{"compound": "Si2CGe", "space_group": "#6", "system": "+2.4% uniaxial strain along [001]", "method": "PBE+D3(BJ)", "density of states N(E) averaged over approximately EF ± 0.2 eV [states/eV per atom]": 0.122}
{"compound": "bcc Ta", "method": "GGA-PBE", "density of states N(E) averaged over approximately EF ± 0.2 eV [states/eV per atom]": 1.341, "average Fermi velocity [10⁵ m/s]": 5.926}